At the r2SCAN on HSE06 geometries level, B on Si's site next to interstitial H in HfSiO4 (I41/amd) (charge +1, spin 1/2, about C1 symmetry, nucleus: B with 4 O at 1.41 to 1.58 Å, part of the defect, 1.55 Å from the atom with the most spin) shows a nuclear quadrupole coupling constant of ¹¹B of -1.31 MHz and a ∫(ρ↑ − ρ↓) dV over the atom's Voronoi cell of -0.017 electrons.
At the CCSD(T)//ωB97X-D3(BJ) level, the gas-phase dissociative electron attachment e⁻ + PtMe3(NH2) → PtMe3 + NH2⁻ (remark: not checked against measurements) shows a thermochemical threshold at 0 K of 1.94 eV.
At the B3LYP-D4/C-PCM level, the second intermediate in the aqueous cleavage of the Si-O bond of Si(OH)3-OH by H3PO4 (6 further explicit waters, etchant at 1 mol/L, associative path; at this point: adduct) shows an interatomic distance r(Si-O) for the bond to the departing group of 1.908 Å.
According to HSE06 (relaxed in HSE06) + transition-state theory with r2SCAN prefactors, O vacancy in amorphous In–Ga–O with a cation ratio In:Ga of 1:2 (realization no. 7 of the 180-atom cell) (remark: a learned potential made the glass; not checked against measurements) has a base-10 logarithm of the diffusivity prefactor D0 in cm²/s in the +2 charge state, 100–400 °C of -0.9.
At the LAK on r2SCAN geometries level, an O atom (bonded to 3 In and 1 Ga; 3.09 Å from the defect) at interstitial H (charge -1; as a hydroxyl; nearest metals Ga at 2.5 Å, In at 2.5 Å, In at 2.7 Å, In at 2.7 Å and In at 2.8 Å) in non-crystalline In-Ga oxide of metal composition In:Ga = 1:1 (remark: such values missed their lab check; a learned potential made the glass; it may ionize in a larger cell; metals trap two of the electrons, and in HSE06 such forms are almost never as stable as charge +1; includes a lasting rearrangement of the glass) shows a nuclear quadrupole coupling constant C_Q of ¹⁷O of 3.37 MHz.
At the G0W0@ωB97X-D3(BJ)//ωB97X-D3(BJ) level, gaseous CF3CH=CHCF3 (name: (E)-1,1,1,4,4,4-hexafluoro-2-butene) shows a binding energy of occupied level 7, counted from the highest, with levels of like energy grouped of 16.3 eV, a binding energy of occupied level 8, counted from the highest, with levels of like energy grouped of 17.3 eV, a binding energy of occupied level 9, counted from the highest, with levels of like energy grouped of 19.3 eV and a binding energy of occupied level 10, counted from the highest, with levels of like energy grouped of 19.6 eV.
According to r²SCAN, an O atom (neighbours Ga at 1.81 Å (which has 4 O), Zn at 1.87 Å (3 O), In at 2.08 Å (5 O); 2.71 Å from the defect) at an O vacancy (charge 0; the missing O was bonded to 1 In, 1 Ga and 1 Zn; nearest metals Ga at 1.7 Å, In at 1.8 Å, Zn at 1.9 Å, Ga at 3.7 Å and In at 4.0 Å) in amorphous oxide with a metal composition of In:Ga:Zn = 1:2:1 (remark: not checked against measurements; a learned potential made the glass; with the core hole its sign may differ) has an initial-state oxygen 1s core-electron binding energy minus its mean value in the film without defects of -0.27 eV and an initial-state O 1s core-level binding energy shift relative to the same atom in the defect-free structure of 0.29 eV.
According to PBEsol, diffusion of Mn along the Rh(111)–β-Si3N4(0001) coincidence boundary (25:3 heterointerface supercell, azimuthal angle 30°, misfit strain of 2% and 2% accommodated in Si3N4) (remark: the same calculation in r2SCAN missed its lab check; an idealized interface) has an energy change on segregation from the lowest-energy site in bulk Rh (negative if energetically favourable) of -0.26 eV.
According to transition-state theory on HSE06-D3(BJ)//r2SCAN+rVV10 with a ωB97M-V cluster correction, the reaction Si-H* + In(acac)3 → Si-In(acac)2* + Hacac (ligand exchange on a hydrogen-ended surface) on H-terminated Si(100)-(2×1) with one H per dimer atom (cell area 1.18 nm²) (remark: not checked against measurements; crowded by its periodic images) has a log10 of the first-order rate constant in s⁻¹ for barrier crossing from the adsorbed state at 100 °C of -12.2, a log10 of the first-order rate constant in s⁻¹ for barrier crossing from the adsorbed state at 200 °C of -6.9, a log10 of the first-order rate constant in s⁻¹ for barrier crossing from the adsorbed state at 300 °C of -3.4 and a log10 of the first-order rate constant in s⁻¹ for barrier crossing from the adsorbed state at 400 °C of -1.0.
According to r2SCAN+rVV10, tetragonal SrTiO3(001) with a SrO top layer, initially bare, after 0.8 HF per nm² are adsorbed (1.21 nm² supercell) (remark: from a provisional projection) has a mean ICOHP for F-Sr pairs where the added F binds to 2 Sr of -0.92 eV and a mean ICOBI per F–Sr bond, added F with 2 Sr neighbors of 0.11.
At the LAK on r2SCAN geometries level, the F-43m phase of GaP with Mg-for-Ga substitution at 6.25% of the Ga positions (doping level 1.5×10²¹ cm⁻³) (neutral dopants arranged periodically, fixed undoped r2SCAN cell, without spin-orbit interaction) (remark: the same calculation in HSE06 missed its lab check) shows a calculated change in Eg on adding as many holes to the undoped host in jellium of 0.042 eV, an optical effective mass of the undoped host with the same number of holes in a jellium background of 0.514 mₑ and an unscreened intraband plasma energy ħω_p of the undoped host cell charged with an equal number of holes in jellium of 2.03 eV.
According to r2SCAN+rVV10//rev-vdW-DF2, SiH3Cl(ads) → SiH2Cl(ads) + H(ads) on Si-terminated IrSi(011), axes b < a < c, at an Si precoverage of 7.6 nm⁻² (supercell area of 1.57 nm²) (remark: not checked against measurements) has a reaction energy with each species adsorbed separately of -1.20 eV.
According to r2SCAN with half a core hole, an O atom (of a hydroxyl; neighbours Zn at 2.06 Å (which has 4 O), In at 2.23 Å (6 O), In at 2.28 Å (5 O); H at 0.982 Å; 0.98 Å from the defect) at interstitial H (charge +1; as a hydroxyl; nearest metals In at 2.4 Å, Zn at 2.5 Å, In at 2.6 Å, Zn at 2.9 Å and In at 3.2 Å) in amorphous In-Zn oxide (In:Zn = 5:1) (remark: such values missed their lab check; a learned potential made the glass) has an oxygen K-edge absorption threshold shift ΔE relative to the same atom in the absence of the defect of 2.01 eV and a ΔE_centroid (O K-edge XAS, relative to the same atom without the defect) of 1.39 eV.
According to r²SCAN, Pr-doped, O-deficient tetragonal ZrO2 (P42/nmc) with Pr on 12.5% of cation sites and compensating vacancies on 3.12% of O sites (fully relaxed, single Zr28Pr4O62 SQS) (remark: the same calculation in r2SCAN+rVV10 missed its lab check; the polar phase is strongly distorted) has an energy relative to the polar o-phase (Pca2_1) of -22.9 meV per formula unit.
At the LAK on r2SCAN geometries level, a Zn atom (bonded to 4 O; 3.11 Å from the defect) at an O vacancy holding one H (charge -1; as H on metal; the missing O was bonded to 3 In and 1 Zn; nearest metals In at 1.8 Å, In at 2.1 Å, Zn at 2.2 Å, In at 2.3 Å and Ga at 3.2 Å) in amorphous oxide with a metal composition of In:Ga:Zn = 2:1:1 (remark: such values missed their lab check; a learned potential made the glass; it may ionize in a larger cell; metals trap two of the electrons, and in HSE06 such forms are almost never as stable as charge +1) shows a ⁶⁷Zn C_Q of -13.5 MHz.
According to optB88-vdW//rev-vdW-DF2, the loss of one H atom from adsorbed CH3CH2OH to the Ru(0001) surface, leaving CH2CH2OH* and H*, at a CH2CHCHCH2 precoverage of 2.0 per nm² (supercell area of 1.02 nm²) (remark: the same calculation in rev-vdW-DF2 missed its lab check on clean surfaces' barriers; it binds differently on the clean surface) has a transition-state energy relative to that on the clean surface, both referenced to the gas phase of 0.32 eV.
According to PBEsol on HSE06 geometries, the In–vacancy complex (InGa–VN) in alpha-gallium mononitride (charge 0, spin 1/2, about Cs symmetry, nucleus: Ga with 3 N at 1.95 Å, with the most spin) has an e²qQ/h for ⁶⁹Ga of 27.7 MHz and a ∫(ρ↑ − ρ↓) dV over the atom's Voronoi cell of 0.200 electrons.
At the r²SCAN level, a Ge dangling bond (backed by three Ge) near the interface of GeO2 on Ge(111) (1.0 Å into the Ge from interface 1, total charge 0, reaction: Ge• + H2 → Ge-H + H) (remark: one path at one site in one model; the released atom ends up bonded, not free; may include a change elsewhere in the stack; the reactants have a lower arrangement; not checked against measurements) shows an energy of the initial state with respect to the neutral dangling bond plus free H2 of 0.42 eV.
At the HSE06 ΔSCF on r2SCAN+rVV10 geometries level, a Si atom (in a molecule with no bond to the surface; bonded to 2 H and 2 N) of intact adsorbed SiH2(NHtBu)2 on β-Si3N4(0001) (6.0 NH2/nm², 6.0 NH/nm²) (surface coverage 0.67 nm⁻²) (remark: not checked against measurements) shows a core-level Si 2p3/2 binding-energy shift (relative to Si bonded to 2 H and 2 N in gaseous SiH2(NHtBu)2) of -1.12 eV.
According to r2SCAN+rVV10, polar Pca2₁ HfO2 containing Tb on 12.5% of cation sites together with compensating O-site vacancies on 3.12% of O sites (σ = 0, Hf28Tb4O62 SQS (one configuration), lowest path found for P reversal of 32 f.u., no constraint on the path) (remark: 4f levels left out) has a VTS per cation of 33.96 Å^3 and a calculated band-gap energy (at the transition state) of 4.45 eV.
According to r²SCAN, O on As's site in InAl3As4 (P-43m) (an ordered alloy) has a QTAIM charge of the O atom with the defect in the +1 charge state of -1.66 e and a QTAIM charge of the O atom with the defect in the -1 charge state of -1.72 e.
At the PBEsol level, a single Hf adatom on Os(0001) (remark: the same calculation in r2SCAN+rVV10 missed its lab check on metal adatoms) shows an Ead, free-atom reference (negative for exothermic adsorption) of -7.971 eV.
According to r²SCAN, P in an interstitial position (P(i)) in WSi2 (tungsten silicide) (I4/mmm) (preferred site, P with 4 Si and 3 W as neighbors, host Si displaced from regular lattice positions) has a P LVM energy (lowest of 3 modes, fixed host) of 44 meV, an energy quantum of the second-highest of the three localised phosphorus vibrations with the host held fixed of 50 meV and a highest vibrational mode energy ħω of P (host atoms fixed) of 64 meV.
At the r²SCAN level, vacancy-assisted Li migration in Ni2Al3 (P-3m1) (substitutional on the Al site, paired with V_Al) shows a Bader charge on Li at the saddle point of 0.83 e, a magnetic moment of Li at the transition state of 0 μB, a V_rel (saddle point) of -1.9 Å^3, a shortest Li-Ni interatomic distance at the saddle point of 2.46 Å and a shortest Li-Al interatomic distance at the saddle point of 2.67 Å.
According to ωB97M-V/SMD//B3LYP-D4, HF-induced Si–C bond scission in Si(OH)3–CH3 (low-k OSG cluster model) in water (2 additional explicit water molecules, 1 M etchant, associative mechanism) (remark: this method missed its lab check) has a ΔG of the reactant complex vs. separated reactants (25 °C) of 22.3 kJ/mol, a free energy of TS1 with respect to the isolated reactants at 25 °C (Si–F formation with 2 H transfers) of 76.1 kJ/mol, a ΔG of the adduct intermediate with respect to the separate reactants at 25 °C of 70.2 kJ/mol, a Gibbs free energy of TS2 (Si–C bond cleavage with H transfer) relative to the separated reactants at 25 °C of 167.6 kJ/mol and a relative Gibbs energy of the post-reaction complex (25 °C, separated reactants as zero) of -93.7 kJ/mol.
According to r2SCAN+rVV10, the etch step (*Ge)2(*GeH)GeH + Br(g) → (*Ge)2(*GeH)Ge• + HBr(g) (Br• taking H) on H-terminated Ge(100)-(2×1) (one H per dimer atom) (cell area 1.28 nm²) (remark: the path is probably at a poor site; without the halogen atom's spin-orbit coupling) has a ZPE correction to the reaction energy (separated reactants → separated products) of -0.04 eV.
According to HSE06, the N–vacancy complex (NB–VB) in h-boron nitride (at the measured lattice, charge +1, spin 1, about C2v symmetry, nucleus: B with 3 N at 1.43 to 1.46 Å, 2.37 Å from the atom with the most spin, mean of 2 alike) (remark: in a test radical the isotropic part was over 25% off the all-electron value) has a ¹¹B Fermi contact term A_iso of -0.69 MHz and an axial part b of the boron-11 hyperfine tensor (where A∥ = a + 2b) of 1.08 MHz.
According to r²SCAN, antipolar orthorhombic (Pbca) HfO2 with Ba on 6.25% of the cation sites and compensating vacancies on 3.12% of the O sites (clamped to the polar phase's (111) plane at 0% biaxial strain, in its own lowest orientation, one quasi-random Hf30Ba2O62 cell) (remark: not checked against measurements) has a total energy difference with respect to the Pca2_1 ferroelectric film of -23.8 meV per formula unit.
According to r²SCAN, an H that isn't a hydroxyl's at an O vacancy holding one H (charge 0; with one electron trapped on metals) in amorphous oxide with a metal composition of In:Ga:Zn = 5:1:6 (remark: not checked against measurements; a learned potential made the glass; such forms are almost never the stable ones; most sites may ionize in a larger cell; some sites aren't minima in HSE06; some sites have a separate and much higher structure than the next lower charge's) has an average isotropic ¹H HFCC for 14 sites of 82 MHz, a minimum isotropic ¹H hyperfine coupling constant over 14 sites of 11 MHz, a highest isotropic hyperfine constant a_iso of ¹H across 14 sites of 324 MHz, a variability (1 SD) of the Fermi contact term of the ¹H hyperfine interaction across 14 sites of 79 MHz, a mean isotropic hyperfine coupling constant of ¹H over the 3 sites bonded to 1 In and 1 Zn of 66 MHz and a Fermi contact term for ¹H, mean over the 3 sites bonded to 2 Zn of 65 MHz.
According to PBE0-D3(BJ)/SMD//B3LYP-D4 with no outer waters, complex formation in water (SO4²⁻ + [Ti(H2O)6]³⁺ ⇌ [Ti(SO4)(H2O)5]⁺ + H2O) (ligand, in any protonation state: sulfate) (remark: the same calculation in ωB97M-V/SMD missed its lab check; the method's mean absolute error on like measurements is 10.0 log units) has a log10 of the association constant at 25 °C of 18.3.
At the HSE06 level, V_Ga near the interface of pseudomorphic Al0.5Ga0.5N on GaN(0001) (in Al0.5Ga0.5N, 3.5 Å from interface 2 (GaN (000-1), N face, against Al0.5Ga0.5N), 4 N neighbours) (remark: one site in one model; the defect moves or rebonds away from this site; this method missed its lab check; includes rebonding) shows a ΔQ (+3/0) of 11.3 amu^½ Å.
At the PBEsol on HSE06 geometries level, an O vacancy (charge +2; 1.6 Å into the amorphous HfO2 from the SiO2/HfO2 interface nearest the channel's upper face; nearest its centre are O at 1.1 Å, O at 1.5 Å and Hf at 2.0 Å) in a stack of HfO2/SiO2/Si(001) (remark: atoms' shifts narrowly missed their lab check; one small model of the interface; includes a wider rearrangement of the stack; atoms move off their sites; the defect has rebonded away from its first site) shows a defect-induced O 1s core-level binding energy shift (initial-state approximation, mean of 2 atoms at 2.9 Å from the defect centre) of 0.39 eV, a change in initial-state Si 2p binding energy caused by the defect at one atom 2.9 Å from its centre of 0.39 eV, a change in initial-state O 1s binding energy caused by the defect at one atom 3.0 Å from its centre of -0.16 eV, a defect-induced O 1s core-level binding energy shift (initial-state approximation, single atom at 3.1 Å from the defect centre, lower-valued of 2 groups there) of 0.20 eV, a defect-induced initial-state O 1s binding-energy shift for one atom 3.1 Å from the defect center (higher-valued of 2 site types at that distance) of 0.31 eV and a defect-induced ΔEB(O 1s) (initial state, one atom 3.4 Å from the defect center, 3rd highest of 3 distinct values there) of -0.05 eV.